Relaxed structures from a DFT study of these cases:
- an O vacancy with added F near the interface of amorphous Al2O3 on amorphous SiO2
- an O vacancy near the interface of amorphous Al2O3 on amorphous SiO2

They can include metastable forms and reference structures, such as a clean host or a free molecule. Learned potentials proposed many of the starting structures, and made any amorphous part.

A periodic cell (Al52FO147Si35, charge +1), relaxed in HSE06:
235
Lattice="11 0 0 0 11 0 0 0 24.3453" pbc="T T T"
Al 5.442 1.036 0.012
Al 2.113 8.939 0.001
Al 2.446 2.816 0.054
O 0.912 2.002 0.236
Si 7.053 7.426 0.281
O 3.95 9.007 0.271
Si 8.851 5.23 0.427
O 3.095 6.121 0.402
Al 5.962 4.811 0.613
O 2.153 10.625 0.664
Al 10.47 2.882 0.783
Al 0.453 0.387 0.902
O 7.629 4.395 1.17
O 6.02 6.533 1.216
Al 9.832 7.815 1.191
O 8.056 8.336 1.225
O 9.661 1.406 1.254
O 1.799 8.148 1.584
Al 3.668 10.305 1.56
O 4.982 0.498 1.663
O 2.744 3.252 1.749
O 9.528 6.091 1.655
Al 2.392 6.509 1.911
O 5.432 4.072 2.1
O 10.906 3.553 2.357
Al 8.534 1.252 2.583
O 10.495 8.559 2.587
O 0.538 10.933 2.644
O 7.437 10.873 2.685
O 1.263 5.491 2.831
Al 7.408 9.124 2.819
Al 4.08 3.412 2.865
Al 5.423 6.83 2.938
Al 1.21 9.264 2.883
Al 7.168 4.142 2.997
Al 10.338 5.178 2.962
O 5.813 8.498 2.95
O 7.135 2.301 3.067
Al 1.528 3.641 3.065
Al 5.901 0.951 3.237
O 3.66 6.567 3.217
O 3.044 9.957 3.154
O 8.783 4.433 3.669
O 4.495 2.043 3.849
O 6.322 5.606 3.919
O 9.558 1.368 4.02
O 1.633 2.082 4.033
Al 0.291 0.939 4.059
O 8.386 8.407 4.069
O 2.999 4.102 4.158
O 10.244 6.268 4.318
Al 10.187 8.002 4.325
O 0.982 8.556 4.498
O 5.549 10.829 4.625
Al 3.876 10.246 4.675
Al 3.044 5.812 4.765
Al 3.152 2.226 5.09
Al 9.157 5.189 5.333
O 10.809 3.31 5.445
Al 9.344 2.367 5.471
O 0.23 10.896 5.518
O 2.98 0.467 5.634
O 3.556 8.764 5.595
O 4.394 5.698 5.815
Al 6.221 5.932 5.761
Al 7.884 8.212 5.785
O 8 6.386 5.95
O 8.324 3.669 6.041
Al 1.861 8.307 5.966
O 1.977 6.557 6.104
O 7.957 10.036 6.09
Al 6.489 0.03 6.197
O 6.101 7.718 6.16
O 9.824 8.347 6.17
Al 9.668 10.415 6.469
Al 1.579 0.107 6.649
O 6.55 1.675 6.556
O 3.451 3.009 6.658
O 10.283 5.482 6.731
O 9.453 1.22 6.777
Al 4.723 8.514 6.889
O 6.075 4.597 7.016
Al 10.94 3.922 7.055
Al 7.08 3.169 7.154
O 5.576 10.001 7.233
Al 4.32 4.559 7.28
O 1.688 9.466 7.361
Al 9.802 6.902 7.636
O 1.257 1.45 7.712
O 1.512 4.227 7.691
Al 1.816 5.931 7.874
O 10.117 10.464 8.196
Al 2.489 2.816 8.271
O 3.525 5.863 8.333
Al 10.49 1.302 8.358
O 10.091 3.098 8.386
O 0.446 6.961 8.466
O 8.745 8.114 8.511
O 3.994 8.738 8.512
O 8.693 5.692 8.746
O 7.327 3.296 8.948
O 4.234 3.58 8.938
Al 2.432 9.362 9.032
Al 5.7 9.605 8.988
Al 8.92 9.702 9.238
O 7.309 10.385 9.305
Al 8.945 4.043 9.357
Al 7.731 6.998 9.416
O 6.209 7.913 9.616
O 5.045 0.107 9.705
Al 5.797 3.634 9.835
O 1.905 2.719 9.947
O 2.416 10.853 9.951
Al 3.692 5.341 10.144
O 1.74 5.447 10.148
O 10.822 1.017 10.182
Al 0.661 6.871 10.256
O 1.883 8.196 10.309
O 5.581 5.278 10.376
Al 6.655 0.633 10.511
Al 1.568 1.225 10.824
O 9.498 9.863 10.844
O 8.281 1.217 10.898
O 9.76 4.151 10.89
O 5.9 2.392 11.099
O 7.755 6.728 11.141
O 3.989 6.866 11.118
Al 4.019 10.825 11.103
Si 9.633 0.409 11.208
Al 5.843 6.96 11.221
O 10.286 7.246 11.175
Al 1.501 3.946 11.277
Si 2.921 7.977 11.625
O 3.309 4.147 11.667
O 3.676 9.319 11.857
O 5.794 10.908 11.932
O 3.066 0.969 12.053
O 0.925 2.356 12.195
O 7.582 3.957 12.227
Si 9.03 7.06 12.154
Si 9.159 4.275 12.391
Si 6.424 2.943 12.597
O 0.899 4.963 12.584
O 10.162 0.619 12.716
O 1.987 7.371 12.768
O 5.991 7.747 12.785
O 9.243 5.736 13.045
O 8.551 8.224 13.157
Si 10.772 1.997 13.321
O 5.299 3.853 13.315
Si 3.697 4.013 13.266
O 9.725 3.19 13.41
Si 6.073 0.227 13.497
O 6.839 1.67 13.503
Si 1.644 5.975 13.56
Si 3.221 1.092 13.689
Si 7.051 8.39 13.806
O 3.102 2.677 13.982
O 3.073 5.299 14.024
O 6.867 9.995 14.116
O 4.631 0.486 14.172
O 2.107 0.189 14.411
O 0.702 6.396 14.772
O 0.15 1.725 14.857
O 6.98 7.705 15.266
Si 1.054 0.6 15.574
O 0.227 10.351 16.123
Si 0.025 6.474 16.214
O 9.827 5.402 16.417
O 10.413 7.948 16.473
O 1.866 1.252 16.784
Si 6.855 7.791 16.868
O 1.177 6.165 17.287
O 5.42 7.192 17.312
Si 10.713 9.321 17.257
O 7.081 9.365 17.328
O 7.831 6.691 17.534
O 8.173 1.133 17.573
Si 8.862 5.477 17.721
O 1.645 3.622 17.778
O 8.223 3.97 17.901
O 3.177 8.141 17.916
O 9.449 9.923 18.038
Si 1.869 2.082 18.144
Si 7.972 10.541 18.064
Si 1.869 5.132 18.291
O 3.441 5.537 18.308
Si 4.219 6.972 18.333
O 0.759 9.038 18.441
Si 8.043 2.481 18.536
O 3.3 1.907 18.878
O 9.762 5.998 18.973
Si 2.246 8.899 18.98
O 0.778 1.427 19.185
O 6.557 2.269 19.179
O 2.834 10.358 19.226
O 7.311 10.754 19.545
O 1.127 5.206 19.738
O 9.095 2.395 19.799
Si 3.384 0.679 19.927
O 4.686 7.161 19.893
Si 6.387 0.959 20.13
O 4.894 0.432 20.312
Si 10.67 5.688 20.27
O 2.31 8.03 20.351
Si 0.832 1.277 20.813
O 9.726 4.653 21.076
Si 3.645 7.491 21.096
O 2.399 1.027 21.193
Si 9.69 3.072 21.153
O 0.233 2.645 21.404
O 10.963 6.799 21.375
O 10.918 0.144 21.503
O 6.752 1.412 21.613
O 4.246 8.71 21.987
O 3.408 6.24 22.073
O 9.855 8.923 22.128
O 8.836 2.648 22.457
Si 10.963 7.827 22.588
Si 10.032 10.422 22.653
Si 7.788 1.486 22.811
O 8.592 0.097 22.903
O 1.448 8.406 22.891
O 2.465 4.072 23.277
Si 4.969 9.193 23.308
O 5.328 10.721 23.31
Si 3.48 5.309 23.389
O 5.002 4.742 23.582
O 6.283 8.29 23.565
O 7.938 6.268 23.894
O 10.464 7.307 24.037
F 3.941 1.929 24.059
O 10.735 10.302 24.116
O 6.937 1.834 24.156
O 9.916 4.226 24.212

A periodic cell (Al52FO147Si35, charge +1), relaxed in HSE06:
235
Lattice="11 0 0 0 11 0 0 0 24.3453" pbc="T T T"
Al 5.464 1.041 0.012
Al 2.476 2.837 0.037
O 0.924 2.052 0.231
O 3.854 9.034 0.248
Si 7.042 7.447 0.272
Si 8.829 5.228 0.389
O 3.12 6.117 0.406
Al 5.95 4.836 0.606
O 2.243 10.803 0.74
Al 10.482 2.903 0.79
Al 0.522 0.477 1.013
O 7.617 4.408 1.155
O 6.022 6.55 1.215
Al 9.847 7.81 1.172
O 8.07 8.344 1.208
O 9.749 1.402 1.334
O 1.751 8.234 1.538
O 9.54 6.082 1.606
Al 3.714 10.294 1.573
O 5.032 0.499 1.669
O 2.759 3.278 1.731
Al 2.386 6.597 1.867
O 5.442 4.086 2.096
O 10.918 3.595 2.35
Al 8.563 1.256 2.619
O 10.482 8.571 2.58
O 7.468 10.882 2.692
O 0.56 10.96 2.724
O 1.266 5.549 2.789
Al 7.426 9.135 2.804
Al 4.089 3.426 2.853
Al 10.342 5.212 2.939
Al 5.419 6.866 2.924
O 5.819 8.533 2.914
Al 1.212 9.29 2.903
Al 1.553 3.697 3.029
Al 7.169 4.159 2.981
O 7.154 2.314 3.052
Al 5.919 0.966 3.236
O 3.651 6.638 3.197
O 3.067 9.941 3.163
O 8.785 4.46 3.654
O 4.508 2.066 3.846
O 6.321 5.637 3.908
O 1.657 2.132 4.005
Al 0.299 1.007 4.122
O 9.547 1.366 4.069
O 3.014 4.152 4.128
O 8.379 8.407 4.066
O 10.242 6.283 4.306
Al 10.183 8.018 4.316
O 0.973 8.575 4.505
O 5.559 10.845 4.624
Al 3.055 5.856 4.735
Al 3.885 10.263 4.677
Al 3.157 2.246 5.076
Al 9.141 5.207 5.314
Al 9.328 2.335 5.533
O 10.843 3.184 5.5
O 2.977 0.489 5.625
O 3.56 8.784 5.602
O 0.232 10.926 5.557
Al 6.215 5.953 5.747
O 4.392 5.726 5.802
Al 7.885 8.225 5.782
O 8.338 3.682 6.039
O 8 6.399 5.956
Al 1.865 8.328 5.965
O 1.978 6.575 6.08
O 6.103 7.737 6.149
O 7.967 10.039 6.094
Al 6.504 0.042 6.191
O 9.828 8.348 6.164
O 6.572 1.693 6.526
Al 9.677 10.407 6.496
O 3.449 3.03 6.642
Al 1.593 0.124 6.665
O 10.296 5.463 6.694
O 9.415 1.198 6.843
Al 4.731 8.532 6.891
O 6.072 4.61 6.996
Al 7.08 3.189 7.145
Al 10.945 3.905 7.061
O 5.586 10.021 7.231
Al 4.317 4.573 7.26
O 1.701 9.478 7.364
Al 9.808 6.89 7.609
O 1.27 1.456 7.737
O 1.513 4.234 7.693
Al 1.817 5.939 7.831
O 10.149 10.445 8.22
Al 2.495 2.829 8.275
O 3.519 5.87 8.316
Al 10.498 1.296 8.381
O 10.097 3.096 8.399
O 0.451 6.954 8.438
O 8.767 8.112 8.504
O 4.006 8.758 8.514
O 8.705 5.685 8.717
O 7.323 3.305 8.939
O 4.231 3.583 8.924
Al 2.443 9.382 9.032
Al 5.715 9.616 8.983
Al 8.94 9.692 9.254
O 7.326 10.378 9.316
Al 8.947 4.043 9.354
Al 7.743 6.992 9.386
O 6.219 7.906 9.57
O 5.061 0.12 9.701
Al 5.791 3.636 9.826
O 1.912 2.733 9.955
O 2.43 10.874 9.952
Al 3.682 5.349 10.129
O 10.832 1.022 10.2
O 1.743 5.454 10.156
Al 0.667 6.877 10.229
O 1.88 8.209 10.29
O 5.574 5.282 10.354
Al 6.667 0.639 10.511
Al 1.579 1.24 10.832
O 8.29 1.225 10.902
O 9.761 4.16 10.886
O 9.508 9.87 10.863
O 5.904 2.403 11.097
O 7.758 6.717 11.109
O 3.987 6.879 11.084
O 10.286 7.247 11.139
Al 4.028 10.842 11.1
Si 9.64 0.417 11.224
Al 5.84 6.964 11.169
Al 1.506 3.96 11.284
Si 2.924 7.988 11.603
O 3.316 4.163 11.668
O 3.676 9.33 11.838
O 5.795 10.924 11.931
O 3.07 0.976 12.065
Si 9.031 7.065 12.119
O 0.932 2.37 12.202
O 7.585 3.97 12.222
Si 9.162 4.289 12.386
Si 6.428 2.955 12.593
O 0.902 4.97 12.595
O 10.165 0.637 12.732
O 1.994 7.382 12.747
O 5.982 7.789 12.704
O 9.247 5.755 13.029
O 8.547 8.241 13.105
Si 10.777 2.019 13.327
O 5.308 3.87 13.313
Si 3.706 4.037 13.266
O 9.726 3.208 13.41
Si 6.081 0.238 13.494
O 6.848 1.682 13.499
Si 1.649 5.997 13.554
Si 3.235 1.115 13.7
Si 7.043 8.396 13.74
O 3.116 2.701 13.986
O 3.079 5.323 14.022
O 6.87 9.994 14.096
O 4.646 0.504 14.178
O 2.13 0.23 14.454
O 0.705 6.448 14.755
O 0.163 1.766 14.864
O 6.945 7.635 15.159
Si 1.059 0.645 15.596
O 0.229 10.382 16.104
Si 0.031 6.509 16.2
O 9.847 5.415 16.382
O 10.428 7.979 16.501
O 1.823 1.292 16.84
Si 6.865 7.789 16.756
O 7.169 9.373 17.092
O 1.196 6.214 17.261
O 5.423 7.29 17.28
Si 10.737 9.366 17.259
O 7.815 6.68 17.444
O 8.151 1.16 17.536
Si 8.848 5.475 17.662
O 1.748 3.692 17.807
O 8.18 3.978 17.854
Si 7.962 10.537 17.928
O 3.245 8.329 17.961
O 9.46 9.971 18.022
Si 1.93 2.149 18.178
Si 1.908 5.221 18.286
O 3.46 5.675 18.292
Si 4.247 7.104 18.332
O 0.805 9.152 18.44
Si 8.082 2.492 18.525
O 3.388 1.914 18.843
O 9.737 6.007 18.916
Si 2.269 9.003 19.048
O 0.859 1.577 19.283
O 7.148 10.614 19.325
O 6.704 2.234 19.366
O 2.82 10.439 19.484
O 9.247 2.474 19.677
O 1.141 5.315 19.721
O 4.723 7.232 19.894
Si 3.444 0.809 20.023
Si 6.48 0.826 20.153
Si 10.668 5.784 20.213
O 2.311 8.017 20.335
O 4.939 0.583 20.468
Si 0.918 1.388 20.902
Si 9.638 3.154 21.1
O 9.813 4.724 21.061
Si 3.656 7.513 21.091
O 2.506 1.337 21.265
O 10.852 6.977 21.26
O 0.26 0.067 21.56
O 7.143 0.784 21.599
O 0.078 2.581 21.574
O 4.236 8.739 21.973
O 3.425 6.251 22.055
O 8.495 2.888 22.209
O 9.841 9.077 22.249
Si 10.934 7.889 22.56
Si 10.303 10.521 22.741
Si 7.904 1.511 22.782
O 1.436 8.421 22.865
O 9.134 0.533 23.149
O 2.47 4.093 23.258
Si 4.903 9.21 23.326
O 5.26 10.74 23.321
Si 3.488 5.33 23.379
O 5.011 4.758 23.563
O 6.239 8.33 23.599
O 7.915 6.282 23.874
O 10.437 7.308 23.99
O 6.959 1.813 24.064
F 4.01 2.007 24.077
O 9.849 4.172 24.169
O 0.053 10.236 24.197
Al 1.92 9.173 24.322

A periodic cell (Al52FO147Si35, net moment 1 μB), relaxed in HSE06:
235
Lattice="11 0 0 0 11 0 0 0 24.3453" pbc="T T T"
Al 5.464 1.279 0.05
Al 2.423 2.813 0.005
Al 2.167 8.876 0.039
O 0.878 2.017 0.212
Si 6.993 7.375 0.291
O 3.97 9.077 0.29
Si 8.77 5.194 0.447
O 3.015 6.174 0.387
Al 5.845 4.563 0.63
O 2.066 10.57 0.673
Al 0.392 0.382 0.841
Al 10.43 2.872 0.756
O 7.571 4.357 1.21
O 5.997 6.459 1.208
Al 9.771 7.779 1.201
O 8.009 8.294 1.247
O 9.659 1.385 1.258
Al 3.63 10.402 1.527
O 1.81 8.133 1.627
O 4.949 0.559 1.677
O 2.724 3.261 1.715
O 9.495 6.053 1.656
Al 2.382 6.499 1.939
O 10.884 3.562 2.327
O 5.38 4.286 2.321
Al 8.486 1.253 2.55
O 10.471 8.553 2.564
O 0.475 10.937 2.613
O 7.403 10.866 2.694
Al 4.067 3.356 2.828
Al 7.363 9.107 2.812
Al 1.192 9.293 2.849
O 1.248 5.483 2.865
Al 5.435 6.753 2.917
Al 1.509 3.629 3.034
Al 10.324 5.174 2.968
O 5.795 8.436 2.983
O 7.101 2.318 3.074
Al 7.147 4.176 3.052
O 3.015 10.021 3.132
Al 5.876 0.954 3.221
O 3.657 6.542 3.227
O 8.787 4.413 3.707
O 4.464 2.026 3.863
Al 0.244 0.946 4.022
O 9.511 1.381 4.005
O 1.601 2.071 4.002
O 6.419 5.679 4.013
O 8.369 8.438 4.08
O 2.976 4.063 4.157
O 10.201 6.296 4.309
Al 10.166 8.034 4.304
O 0.957 8.592 4.477
Al 3.85 10.289 4.646
O 5.534 10.84 4.631
Al 3.044 5.78 4.744
Al 3.114 2.257 5.076
Al 9.131 5.226 5.339
Al 9.317 2.386 5.452
O 10.81 3.281 5.456
O 0.2 10.922 5.506
O 2.957 0.494 5.636
O 3.54 8.802 5.576
O 4.384 5.688 5.819
Al 6.219 5.968 5.807
Al 7.87 8.25 5.791
Al 1.851 8.328 5.926
O 8.32 3.699 6.071
O 8.027 6.437 6.056
O 1.969 6.573 6.067
O 7.932 10.062 6.11
Al 6.464 0.062 6.193
O 6.091 7.743 6.199
O 9.817 8.386 6.167
Al 9.649 10.434 6.457
Al 1.552 0.125 6.63
O 6.526 1.705 6.574
O 3.424 3.025 6.667
O 10.292 5.487 6.718
O 9.423 1.24 6.774
Al 4.703 8.561 6.869
Al 10.913 3.915 7.053
O 6.066 4.63 7.064
Al 7.069 3.193 7.171
O 5.555 10.038 7.241
Al 4.302 4.57 7.285
O 1.67 9.476 7.341
Al 9.753 6.906 7.598
O 1.233 1.456 7.717
O 1.478 4.239 7.7
Al 1.778 5.949 7.803
O 10.096 10.48 8.191
Al 10.464 1.311 8.348
Al 2.459 2.83 8.267
O 3.472 5.868 8.332
O 10.072 3.105 8.399
O 0.42 6.961 8.45
O 8.73 8.121 8.517
O 3.98 8.746 8.503
O 8.683 5.697 8.758
O 7.315 3.302 8.969
O 4.213 3.6 8.952
Al 2.409 9.363 9.01
Al 5.687 9.609 8.984
Al 8.907 9.71 9.231
O 7.295 10.389 9.312
Al 8.932 4.051 9.368
Al 7.718 7.005 9.423
O 6.196 7.923 9.637
O 5.03 0.108 9.708
Al 5.778 3.643 9.843
O 1.888 2.729 9.948
O 2.396 10.848 9.946
Al 3.66 5.345 10.138
O 10.802 1.023 10.181
O 1.713 5.45 10.202
Al 0.637 6.872 10.233
O 1.862 8.199 10.298
O 5.562 5.285 10.389
Al 6.639 0.632 10.515
Al 1.551 1.23 10.808
O 9.487 9.864 10.841
O 8.263 1.214 10.915
O 9.745 4.154 10.904
O 5.885 2.392 11.105
O 3.972 6.873 11.114
Al 3.996 10.816 11.092
Si 9.62 0.409 11.211
O 7.744 6.731 11.15
Al 5.826 6.961 11.233
O 10.279 7.242 11.188
Al 1.487 3.951 11.297
Si 2.894 7.976 11.617
O 3.3 4.145 11.677
O 3.646 9.319 11.865
O 5.781 10.893 11.933
O 3.064 0.985 12.029
O 0.911 2.35 12.192
O 7.565 3.954 12.243
Si 9.02 7.059 12.161
Si 9.143 4.274 12.402
Si 6.411 2.932 12.603
O 0.896 4.93 12.644
O 10.15 0.617 12.72
O 1.972 7.36 12.766
O 5.981 7.717 12.819
O 9.23 5.735 13.056
O 8.537 8.218 13.172
Si 10.762 1.998 13.321
O 5.289 3.838 13.33
Si 3.689 4.01 13.271
O 9.706 3.182 13.415
Si 6.053 0.212 13.497
O 6.822 1.655 13.506
Si 1.649 5.971 13.581
Si 3.204 1.091 13.665
Si 7.041 8.373 13.834
O 3.085 2.672 13.979
O 3.087 5.303 14.034
O 6.838 9.981 14.128
O 4.607 0.478 14.164
O 2.072 0.176 14.347
O 0.74 6.412 14.812
O 0.155 1.745 14.856
O 6.996 7.71 15.309
Si 1.072 0.615 15.547
O 0.222 10.399 16.132
Si 0.091 6.491 16.268
O 9.891 5.427 16.479
O 10.495 7.971 16.531
O 1.972 1.265 16.696
Si 6.897 7.789 16.918
O 1.242 6.16 17.332
Si 10.758 9.367 17.287
O 5.479 7.166 17.381
O 7.115 9.366 17.376
O 8.208 1.133 17.571
O 7.904 6.71 17.578
O 1.701 3.611 17.739
Si 8.926 5.487 17.784
O 8.289 3.975 17.921
O 3.18 8.05 17.893
Si 1.941 2.067 18.078
O 9.481 9.927 18.076
Si 8.005 10.554 18.102
Si 1.926 5.099 18.317
O 3.503 5.493 18.366
Si 4.257 6.942 18.381
O 0.847 9.157 18.441
Si 8.097 2.481 18.541
O 3.355 1.919 18.85
Si 2.341 8.935 18.933
O 3.083 10.346 19.023
O 0.833 1.354 19.053
O 9.804 5.974 19.064
O 6.603 2.303 19.166
O 7.35 10.801 19.578
O 9.148 2.345 19.793
O 1.169 5.129 19.751
Si 3.47 0.652 19.855
O 4.692 7.212 19.933
Si 6.444 1.027 20.167
Si 10.729 5.598 20.343
O 4.954 0.503 20.36
O 2.355 8.172 20.361
Si 0.864 1.174 20.682
O 2.406 0.849 21.075
O 9.78 4.541 21.119
Si 3.664 7.599 21.141
Si 9.796 2.954 21.161
O 10.865 0.088 21.307
O 0.368 2.578 21.282
O 0.086 6.645 21.487
O 6.818 1.558 21.623
O 4.297 8.812 22.014
O 9.975 8.821 22.01
O 3.358 6.334 22.075
O 9.079 2.385 22.488
Si 10.03 10.344 22.491
Si 0.043 7.771 22.617
O 8.514 10.866 22.629
Si 7.88 1.335 22.798
O 1.513 8.377 22.915
O 2.482 4.106 23.262
Si 3.455 5.38 23.379
Si 5.018 9.312 23.35
O 5.381 10.836 23.402
O 4.996 4.907 23.546
O 6.275 8.322 23.6
F 3.685 1.695 23.938
O 7.948 6.275 23.897
O 10.689 10.392 23.96
O 10.5 7.354 24.076
O 7.173 1.629 24.207
O 9.826 4.2 24.197

A periodic cell (Al52FO147Si35, net moment 1 μB), relaxed in HSE06:
235
Lattice="11 0 0 0 11 0 0 0 24.3453" pbc="T T T"
Al 5.56 1.033 0.009
Al 2.577 2.572 0.138
Al 2.147 8.669 0.121
O 0.905 1.936 0.255
Si 7.01 7.461 0.318
O 3.867 9.208 0.262
Si 8.831 5.248 0.432
O 3.004 6.134 0.37
Al 5.938 4.852 0.643
Al 10.508 2.907 0.742
O 1.717 10.257 0.848
Al 0.226 0.357 0.889
O 7.612 4.421 1.187
Al 9.799 7.828 1.175
O 9.63 1.47 1.258
O 5.998 6.564 1.266
O 8.034 8.348 1.254
Al 3.42 10.711 1.404
O 5.074 0.51 1.643
O 9.55 6.094 1.651
O 1.821 7.971 1.715
O 2.753 3.281 1.789
Al 2.43 6.388 1.975
O 5.433 4.117 2.141
O 10.93 3.598 2.32
O 10.496 8.618 2.51
Al 8.537 1.29 2.601
O 0.374 0.013 2.682
Al 1.232 9.382 2.718
O 7.473 10.892 2.71
Al 7.423 9.149 2.845
Al 4.101 3.393 2.88
Al 7.177 4.157 3.018
Al 10.356 5.193 2.979
O 1.316 5.45 3.002
Al 5.459 6.824 2.998
O 7.131 2.327 3.074
Al 1.534 3.606 3.09
O 5.873 8.468 3.088
O 3.017 10.149 3.061
Al 5.916 0.947 3.209
O 3.719 6.486 3.231
O 8.804 4.45 3.689
O 4.501 2.019 3.856
O 6.363 5.601 3.977
Al 0.246 0.981 4.096
O 9.517 1.429 4.066
O 1.617 2.087 4.079
O 8.444 8.47 4.08
O 3.042 4.049 4.218
O 10.228 6.334 4.298
Al 10.235 8.079 4.269
O 0.99 8.672 4.416
Al 3.865 10.321 4.581
O 5.565 10.85 4.62
Al 3.034 5.781 4.754
Al 3.165 2.257 5.105
Al 9.158 5.25 5.33
Al 9.322 2.409 5.512
O 10.807 3.32 5.475
O 3.566 8.831 5.52
O 2.999 0.5 5.645
O 0.214 10.948 5.561
O 4.382 5.72 5.833
Al 6.222 5.968 5.795
Al 7.904 8.254 5.775
Al 1.87 8.375 5.869
O 8.014 6.438 5.989
O 8.329 3.735 6.079
O 1.975 6.619 6.055
O 7.964 10.069 6.108
Al 6.493 0.072 6.178
O 6.105 7.755 6.167
O 9.855 8.386 6.181
Al 9.674 10.444 6.487
Al 1.594 0.143 6.646
O 6.565 1.719 6.553
O 3.464 3.026 6.698
O 10.306 5.529 6.716
O 9.431 1.257 6.821
Al 4.72 8.593 6.828
Al 10.933 3.961 7.067
O 6.072 4.643 7.062
Al 7.077 3.212 7.171
O 5.588 10.053 7.23
Al 4.313 4.596 7.299
O 1.705 9.485 7.326
Al 9.815 6.959 7.604
O 1.262 1.476 7.729
O 1.511 4.274 7.69
Al 1.81 5.991 7.789
O 10.129 10.49 8.215
Al 2.475 2.852 8.276
O 3.491 5.897 8.338
Al 10.492 1.331 8.365
O 10.105 3.135 8.409
O 0.456 6.981 8.463
O 8.763 8.14 8.526
O 4.006 8.761 8.475
O 8.705 5.715 8.748
O 7.329 3.318 8.968
O 4.224 3.638 8.978
Al 2.437 9.37 8.997
Al 5.709 9.616 8.969
Al 8.929 9.726 9.246
O 7.315 10.399 9.313
Al 8.948 4.073 9.366
Al 7.746 7.019 9.418
O 6.22 7.932 9.626
O 5.051 0.115 9.704
Al 5.801 3.659 9.855
O 2.416 10.855 9.941
O 1.904 2.741 9.956
Al 3.681 5.352 10.139
O 10.82 1.038 10.195
O 1.738 5.456 10.215
Al 0.669 6.881 10.248
O 1.893 8.211 10.293
O 5.591 5.299 10.398
Al 6.657 0.639 10.514
Al 1.572 1.237 10.812
O 8.278 1.228 10.915
O 9.746 4.165 10.909
O 9.501 9.878 10.858
O 5.903 2.406 11.113
O 7.772 6.75 11.146
O 3.998 6.885 11.107
Al 4.015 10.825 11.088
Si 9.634 0.424 11.22
Al 5.85 6.974 11.222
O 10.308 7.256 11.197
Al 1.511 3.958 11.306
Si 2.922 7.987 11.611
O 3.32 4.152 11.69
O 3.668 9.331 11.868
O 5.796 10.907 11.933
O 3.081 0.991 12.029
O 0.931 2.355 12.202
Si 9.042 7.072 12.164
O 7.579 3.967 12.267
Si 9.157 4.285 12.411
Si 6.424 2.943 12.614
O 0.908 4.934 12.646
O 10.158 0.631 12.731
O 1.995 7.363 12.751
O 5.996 7.738 12.802
O 9.248 5.748 13.059
O 8.552 8.225 13.181
Si 10.779 2.007 13.33
O 5.301 3.843 13.348
Si 3.701 4.015 13.285
O 9.73 3.198 13.425
Si 6.066 0.223 13.498
O 6.836 1.663 13.514
Si 1.663 5.982 13.573
Si 3.215 1.094 13.667
Si 7.049 8.385 13.826
O 3.096 2.674 13.988
O 3.092 5.308 14.046
O 6.855 9.992 14.126
O 4.619 0.482 14.165
O 2.083 0.175 14.346
O 0.737 6.447 14.782
O 0.164 1.736 14.866
O 6.966 7.717 15.297
Si 1.077 0.596 15.546
O 0.238 10.373 16.133
Si 0.072 6.489 16.23
O 9.864 5.427 16.413
O 10.472 7.961 16.52
O 1.968 1.232 16.71
Si 6.874 7.794 16.904
O 1.222 6.128 17.286
Si 10.75 9.348 17.285
O 5.459 7.177 17.388
O 7.104 9.368 17.365
O 8.208 1.13 17.529
O 7.879 6.703 17.543
O 1.675 3.576 17.748
Si 8.908 5.485 17.724
O 8.275 3.974 17.865
O 3.167 8.045 17.929
Si 1.93 2.035 18.089
O 9.474 9.928 18.061
Si 8 10.559 18.078
Si 1.903 5.079 18.283
O 3.481 5.463 18.305
Si 4.235 6.911 18.375
Si 8.078 2.483 18.487
O 0.815 9.102 18.457
O 3.349 1.874 18.845
O 9.8 5.983 18.989
Si 2.296 8.877 18.987
O 0.834 1.329 19.082
O 6.572 2.301 19.085
O 3.001 10.297 19.158
O 7.348 10.826 19.552
O 1.152 5.149 19.722
O 9.119 2.361 19.752
Si 3.447 0.64 19.892
O 4.648 7.095 19.946
Si 6.42 1.048 20.114
O 4.952 0.473 20.327
Si 10.703 5.625 20.285
O 2.303 8.043 20.376
Si 0.866 1.214 20.718
O 2.416 0.927 21.126
Si 9.768 2.995 21.108
O 9.736 4.58 21.055
O 0.339 2.634 21.247
Si 3.6 7.435 21.151
O 10.884 0.136 21.378
O 0.026 6.683 21.426
O 6.771 1.654 21.552
O 4.237 8.631 22.04
O 9.951 8.866 21.97
O 3.29 6.152 22.067
O 9.044 2.453 22.444
Si 9.954 10.382 22.48
O 8.435 10.929 22.496
Si 10.992 7.788 22.576
Si 7.843 1.41 22.711
O 1.468 8.325 22.953
O 5.301 10.793 23.212
Si 4.915 9.271 23.326
O 2.529 3.918 23.393
Si 3.435 5.239 23.409
O 5.018 4.88 23.586
O 6.225 8.371 23.658
O 7.896 6.301 23.927
O 10.394 7.336 24.007
O 10.458 10.417 23.999
O 7.131 1.676 24.132
F 4.389 2.296 24.096
O 9.87 4.235 24.185
